DFT results

compound & symmetry & case & method & average Mössbauer isomer shift (IS) referenced to CaSnO3 or SnO2 [mm/s] \\
\hline
Sr3Cu4Sn4 & Immm & 119Sn Mössbauer spectrum & r²SCAN & 1.86 \\
Co2 Pt1 Sn4 & R-3m, #166 & Sn-119 Mossbauer data & r²SCAN & 1.79 \\
Au4 Pd1 Sn3 Sr2 & P-4m2, #115 & Sn-119 Mossbauer data & r²SCAN & 1.88 \\
Bi1 Se7 Sn4 & Cm, #8 & Sn-119 Mossbauer data & r²SCAN+rVV10 & 2.80 \\
Sn5Te7 & P-3m1 & 119Sn Mössbauer spectrum & r²SCAN+rVV10 & 2.73 \\
Nd3Cu4Sn4 & Immm & 119Sn Mössbauer spectrum & r²SCAN & 1.74 \\
La2FeSn4 & Amm2 & 119Sn Mössbauer spectrum & r²SCAN & 2.05 \\
NbVCo2Sn2 & Pm & 119Sn Mössbauer spectrum & r²SCAN & 1.47 \\
Ba2AgGa4Sn3 & P-4m2 & 119Sn Mössbauer spectrum & r²SCAN & 2.04 \\
ordered BaZn2Sn1.5Ge0.5 & P-4m2, #115 & Sn-119 Mossbauer data & r²SCAN & 1.96 \\
C12 La21 Mn8 Sn7 & Fm-3m, #225 & Sn-119 Mossbauer data & r²SCAN & 1.86 \\
Cr1 O24 P6 Sn2 Ti3 & R3, #146 & Sn-119 Mossbauer data & r²SCAN & 3.93 \\
La5Sn3O & I4/mcm & 119Sn Mössbauer spectrum & r²SCAN & 1.88 \\
Si1 Sn4 Te6 & Cc, #9 & Sn-119 Mossbauer data & r²SCAN+rVV10 & 3.41 \\
Ni2 Sn4 Y3 & C2/m, #12 & Sn-119 Mossbauer data & r²SCAN & 1.84 \\
Pd2 Sn7 Sr3 & Cmmm, #65 & Sn-119 Mossbauer data & r²SCAN & 2.24 \\
LaNi6Sn6 & Immm & 119Sn Mössbauer spectrum & r²SCAN & 1.80 \\
MgPdSn3 & C2/m & 119Sn Mössbauer spectrum & r²SCAN & 2.41 \\
Sn2Se2S & Cmc21 & 119Sn Mössbauer spectrum & r²SCAN+rVV10 & 3.00 \\
Co1 Rh1 Sn2 Ta2 & Pm, #6 & Sn-119 Mossbauer data & r²SCAN & 1.38 \\
Mg5 Sn3 Sr1 & Cmcm, #63 & Sn-119 Mossbauer data & r²SCAN & 1.86 \\
La3 Ni2 Sn7 & Cmmm, #65 & Sn-119 Mossbauer data & r²SCAN & 2.07 \\
I8 Mn1 Rb1 Sn2 & P-1, #2 & Sn-119 Mossbauer data & r²SCAN+rVV10 & 3.71 \\
In12 Mg1 Sn3 & P4/mmm, #123 & Sn-119 Mossbauer data & r²SCAN & 2.85 \\